Simulation summary

crystal	symmetry	theory	result
Ba3InBi	C2/m, No. 12	r2SCAN+rVV10	principal component of the electric field gradient at the indium site 7.97 ×10²¹ V/m²; η of the EFG at In 0.25; magnitude of CQ(In) 149 MHz; highest In NQR frequency 24.7 MHz; principal component of the electric field gradient at the bismuth site 12.9 ×10²¹ V/m²; η of the EFG at Bi 0.06
Rb2K6Hg3O	C2/m, No. 12	r²SCAN	shortest K–O distance 2.59 Å; shortest K–Hg distance 3.56 Å; shortest Rb–Hg distance 3.66 Å